Calculations on the reaction Si-CH3 + CH3OH → Si-OCH3 + CH4 of one molecule with one Si-CH3 bond in organosilicate glass (SiCOH) with two methyl groups to three Si (modelled as Si27C18O45H54) (at one 1.83 Å bond picked as typical, with the attacked Si bonded to 3 O and 1 C, and the leaving C to 3 H and 1 Si at angles of 108°, 111° and 113° to the bond) with r2SCAN on r2SCAN+rVV10 geometries (remark: the same calculation in r2SCAN+rVV10 missed its lab check on reaction energies; the glass is a bond-switching model) yield an energy change on reaction (starting from the free gas and the empty glass, by-product lost to the gas phase, negative if energetically favoured) of -1.18 eV. With r2SCAN+rVV10//rev-vdW-DF2, we obtain for Ti(NH$_2$)Cl$_3$* dissociation into TiCl$_3$* and NH$_2$* on the N/Ti-terminated TiN(100) surface (remark: this method puts whole depositions too far uphill) a ΔE$_{rxn}$ (species adsorbed separately) of 1.65 eV. With r2SCAN+rVV10//rev-vdW-DF2, we obtain for the reaction Nb(CH3)2* → Nb(CH2)(CH3)* + H* on Si-terminated NbSi2(10-12) (remark: this method puts whole depositions too far uphill; a bond is so stretched that an adsorbate may be little more than its pieces) a ΔE$_{rxn}$ (species adsorbed separately) of -0.40 eV. With r2SCAN+rVV10//rev-vdW-DF2, we obtain for the reaction Al(Me-amd)* → Al* + Me-amd* on Al/Co-terminated CoAl(110) (Me-amd: N,N'-dimethylacetamidinate) (remark: this method puts whole depositions too far uphill; the slab's lower magnetic state isn't used) a ΔE$_{rxn}$ (species adsorbed separately) of 0.56 eV. Calculations on the reaction Mo((CH3)3CN)(NH3)* → Mo((CH3)3CNH)(NH2)* on Mo/N-terminated β-Mo2N(001) with rev-vdW-DF2 (remark: this method puts whole depositions too far uphill; the program warned about an electronic state) yield a ΔE$_{rxn}$ (species adsorbed separately) of -0.94 eV. With RPBE//r2SCAN+rVV10, we obtain for the etch step (*N)2SiF2 + H2(g) → (*N)SiHF2 + *NH (H2 breaking the Si-N back bond; once the site has reacted with 1 HF; the site also has a dative bond to *NH2) on β-Si3N4(0001) with 6.0 NH2 and 6.0 NH per nm² (1.50 nm² cell) (remark: not checked against measurements; other bonds change too) a reaction energy from the separated reactants to the product of -0.06 eV and a ΔE (separated reactants → product, best site) of -0.10 eV. With RPBE//rev-vdW-DF2, we obtain for the reaction of adsorbed AlH(CH$_3$)$_2$F with adsorbed TiF$_3$ to give adsorbed Al(CH$_3$)$_2$F and adsorbed TiHF$_3$ on Al-terminated γ-TiAl(110) (remark: this method puts whole depositions too far uphill; may include the slab's own magnetism) a ΔE$_{rxn}$ (species adsorbed separately) of -0.33 eV. With r2SCAN+rVV10//rev-vdW-DF2, we obtain for the reaction cyclo[CH(Si)CHCHCHCH]* → (Cp)* + Si* on Si-terminated CoSi2(111) (remark: not checked against measurements) a ΔE$_{rxn}$ (species adsorbed separately) of 0.21 eV. Calculations on the reaction ZrI2* + H* → ZrI* + HI* on Si-terminated ZrSi2(021) (axes c < a < b) with optB88-vdW//rev-vdW-DF2 (remark: this method puts whole depositions too far uphill) yield a ΔE$_{rxn}$ (species adsorbed separately) of 1.99 eV. Calculations on the reaction MoCl5 → MoCl4* + Cl* at a full inhibitor layer of acetic acid (bound by AcOH → C2H3O2* + ½ H2; 7.6 per nm²), less one molecule per cell, on bare (0001) face of ruthenium (A = 1.57 nm² per cell) with r2SCAN+rVV10 (remark: not checked against measurements; the inhibitors move aside, over an unknown barrier) yield an E(adsorbed products) − E(separated reactants) of -2.37 eV. Calculations on the reaction CHCHCHCHCHC* → CCHCHCHCHC* + H* on Rh(111) with rev-vdW-DF2 (remark: not checked against measurements) yield a ΔE$_{rxn}$ (species adsorbed separately) of -0.19 eV. Calculations on the reaction HMe-amd* → Me-amd* + H* on Ni(111) (HMe-amd: N,N'-dimethylacetamidine, Me-amd: N,N'-dimethylacetamidinate) with optB88-vdW//rev-vdW-DF2 (remark: not checked against measurements) yield a ΔE$_{rxn}$ (species adsorbed separately) of -0.29 eV. With rev-vdW-DF2, we obtain for dissociation of H from adsorbed AlH$_2$(N(CH$_3$)$_2$), leaving AlH(N(CH$_3$)$_2$)* with H* also adsorbed, on the Al-terminated (110) facet of Al$_3$Ta (remark: this method puts whole depositions too far uphill) a ΔE$_{rxn}$ (species adsorbed separately) of 0.67 eV. With optB88-vdW//r2SCAN+rVV10, we obtain for the reaction BuPO3H2 → O2P(OH)Bu* + H* (by O-H scission, with the H going to the surface's N; BuPO3H2 = butylphosphonic acid) on bare cubic TaN(100), distorted (1.54 nm² cell) (remark: not checked against measurements; a structure isn't fully relaxed; its electronic state is in doubt; the ideal slab's distortion is peculiar to this cell) an E(adsorbed products) − E(separated reactants) of -3.26 eV. Calculations on the loss of one F atom from adsorbed Al(CH$_3$)F to the W(110) surface, leaving Al(CH$_3$)* and F* with rev-vdW-DF2 (remark: this method puts whole depositions too far uphill) yield a ΔE$_{rxn}$ (species adsorbed separately) of 0.21 eV. Calculations on the reaction aniline → C6H6N* + H* (by C-H scission) on bare (111) face of iridium (A = 1.02 nm² per cell) with r2SCAN+rVV10 (remark: not checked against measurements) yield a ΔE$_{rxn}$ (separated reactants → adsorbed products, surface annealed) of -2.24 eV. With HSE06-D3(BJ)//r2SCAN+rVV10, we obtain for the reaction Si-H* + MoOCl4 → Si-(MoOCl4·H)* on SiC (4H polytype, (0001) surface, one H bound to each top Si) (A = 0.98 nm² per cell) (remark: not checked against measurements; on the hexagonally stacked one of this polytype's two terraces) an E(adsorbed products) − E(separated reactants) of -0.81 eV. With rev-vdW-DF2, we obtain for the elementary step CH$_3$OH* → CH$_2$OH* + H* on Br-covered Mo(110) with 6.2 preadsorbed Br atoms per nm² (in-plane cell area 1.12 nm²) (remark: not checked against measurements) a ΔE$_{rxn}$ (species adsorbed separately) of 0.00 eV. Calculations on the reaction Hf(MeCp)2Me2 → Hf(MeCp)2Me* + Me* (Hf(MeCp)2Me2 = dimethylbis(methylcyclopentadienyl)hafnium) on a-HfO$_2$ slab with 6.7 surface OH per nm² (A = 1.19 nm² per cell) with r2SCAN+rVV10 (remark: not checked against measurements; one patch of a glass that a learned potential made; other bonds change too) yield a ΔE$_{rxn}$ (separated reactants → adsorbed products, surface annealed) of -1.11 eV. Calculations on the reaction O-H* + HfCl4 → O-HfCl3* + HCl at a full inhibitor layer of trimethoxy(propyl)silane (bound by Si(nPr)(OMe)3 + H* → SiC5H13O2* + CH4O; 2.0 per nm²) on a-TiO$_2$ slab with 4.1 surface OH per nm² (A = 1.46 nm² per cell) with r2SCAN+rVV10 (remark: not checked against measurements; one patch of a glass that a learned potential made) yield an energy of the separated products relative to the separated reactants of -0.98 eV. With rev-vdW-DF2//r2SCAN+rVV10, we obtain for the reaction BuSH → SBu* + H* (by S-H scission; BuSH = butanethiol) on hydroxylated hexagonal La2O3(0001), with 10.0 OH per nm² (1.20 nm² cell) (remark: not checked against measurements; the slab has a lower form; the surface has many forms, and lower ones may exist) an E(adsorbed products) − E(separated reactants) of -1.10 eV. Calculations on the reaction Co(CH$_2$CHCH$_2$)* + H* → Co* + CH$_3$CHCH$_2$* on Co(0001) with r2SCAN+rVV10//rev-vdW-DF2 (remark: this method puts whole depositions too far uphill) yield a ΔE$_{rxn}$ (species adsorbed separately) of 0.15 eV. Calculations on the reaction O-H* + MoO2Cl2 → O-MoO2Cl* + HCl at a full inhibitor layer of butyltrihydroxysilane (bound by Si(nBu)(OH)3 + H* → SiC4H11O2* + H2O; 2.8 per nm²) on a-SiO$_2$ slab with 4.1 surface OH per nm² (A = 1.45 nm² per cell) with HSE06-D3(BJ)//r2SCAN+rVV10 (remark: not checked against measurements; one patch of a glass that a learned potential made; the separated products may be too high; the slab has a lower form) yield an energy of the separated products relative to the separated reactants of 0.18 eV. With rev-vdW-DF2//r2SCAN+rVV10, we obtain for the reaction Ru(dmbd)(CO)3 → Ru(dmbd)(CO)2* + CO* (Ru(dmbd)(CO)3 = tricarbonyl(2,3-dimethylbutadiene)ruthenium) at a full inhibitor layer of ethanol (bound by EtOH → C2H5O* + ½ H2; 4.7 per nm²), less one molecule per cell, on bare (111) face of copper (A = 1.48 nm² per cell) (remark: not checked against measurements; the inhibitors move aside, over an unknown barrier) an E(adsorbed products) − E(separated reactants) of 0.30 eV. With optB88-vdW//rev-vdW-DF2, we obtain for the surface reaction AlH$_2$(CH$_3$)_ads → AlH$_2$_ads + CH$_3$_ads at the Al-terminated (001) surface of θ-CuAl$_2$ (remark: this method puts whole depositions too far uphill) a ΔE$_{rxn}$ (species adsorbed separately) of 0.18 eV. With PBE0-D3(BJ) on r2SCAN+rVV10 geometries, we obtain for the reaction Si-O + HF → Si-F + H-O of one molecule with one Si-O bond in a-SiO_x with x = 1.5 (simulation cell: Si$_{44}$O$_{66}$) (for one 1.65 Å bond between the attacked Si (bound to 3 O, 1 Si) and the leaving O (bound to 2 Si, bond angle 136°), selected for a low-energy transition state) (remark: the same calculation in r2SCAN+rVV10 missed its lab check on reaction energies; the glass is a bond-switching model) an energy of reaction from the separated gas molecule and glass, negative when energetically favored of -0.16 eV. Calculations on the reaction [C4H9S]* + MoO2Cl2 → Cl* + [C4H9S]MoO2Cl at a full inhibitor layer of butanethiol (bound by BuSH + OH* → C4H9S* + H2O; 3.1 per nm²) on a-Ta$_2$O$_5$ slab with 4.7 surface OH per nm² (A = 1.27 nm² per cell) with r2SCAN+rVV10 (remark: not checked against measurements; one patch of a glass that a learned potential made; the slab has a lower form) yield an E(adsorbed products) − E(separated reactants) of -1.17 eV and an energy of the separated products relative to the separated reactants of -0.01 eV. With rev-vdW-DF2//r2SCAN+rVV10, we obtain for the reaction O-[C3H9Si]* + Hf(NMe2)4 → O-Hf(NMe2)3* + [C3H9Si]NMe2 (Hf(NMe2)4 = tetrakis(dimethylamido)hafnium) at a full inhibitor layer of (dimethylamino)trimethylsilane (bound by SiMe3(NMe2) + H* → SiC3H9* + C2H7N; 2.7 per nm²) on amorphous WO3 with 4.1 OH per nm² (a model of tungsten's native oxide) (1.46 nm² cell) (remark: not checked against measurements; a surface atom is drawn up, over an unknown barrier; one patch of a glass that a learned potential made) an E(adsorbed products) − E(separated reactants) of 0.49 eV and an energy of the separated products relative to the separated reactants of 0.50 eV. With rev-vdW-DF2, we obtain for splitting of chemisorbed CHCHCH into adsorbed CHCHC and a hydrogen adatom on Al-terminated RuAl(100) (remark: not checked against measurements) a ΔE$_{rxn}$ (species adsorbed separately) of 0.81 eV. Calculations on CNH$_2$* → NH$_2$* + C* on Si-terminated NiSi$_2$(111) with optB88-vdW//rev-vdW-DF2 (remark: not checked against measurements) yield a ΔE$_{rxn}$ (species adsorbed separately) of -0.17 eV. Calculations on Al(N(CH$_3$)$_2$)2(Me-amd)* → Al(N(CH$_3$)$_2$)2* + Me-amd* on the Al/Ir-terminated IrAl(110) surface (Me-amd: N,N'-dimethylacetamidinate) with RPBE//rev-vdW-DF2 (remark: this method puts whole depositions too far uphill) yield a ΔE$_{rxn}$ (species adsorbed separately) of -0.51 eV. Calculations on splitting of chemisorbed CH$_3$CHCH into adsorbed CH$_3$CHC and a hydrogen adatom on Al-terminated Al$_3$Ti(110) with optB88-vdW//rev-vdW-DF2 (remark: not checked against measurements) yield a ΔE$_{rxn}$ (species adsorbed separately) of 0.03 eV.